crystal; symmetry; theory; formation energy per atom [eV/atom]
Ag₂MgSnS₄; P2/m, monoclinic; r2SCAN+rVV10; -0.6